quartz (silicon(IV) oxide) in P3221, trigonal, (H_i + O_i) complex, M_tot = 1 μ_B at q = 0, M_tot = 0 μ_B at q = -1, metastable state at q = -1 by HISS (remark: this method missed its lab check) -> (0/−) charge transition level above the VBM 3.64 eV, (0/−) charge transition level below the CBM 5.34 eV